Simulation summary

4-layer stack of InSe in AbbA BccB CaaC AbbA stacking, registry given bottom first, anions in caps | r²SCAN+rVV10 | separation of the closest atomic planes of layers 1 and 2 (numbered bottom to top): 3.123 Å | separation of the closest atomic planes of layers 2 and 3 (numbered bottom to top): 3.116 Å | separation of the closest atomic planes of layers 3 and 4 (numbered bottom to top): 3.123 Å